Calculated properties

r²SCAN run on Ag2MgSn3Se4S4 in C2/m finished: shear modulus = 23 GPa, Young's modulus = 62 GPa
r²SCAN run on Mn₅FeCo₆ in Cmmm finished: shear modulus = 115 GPa, Young's modulus = 291 GPa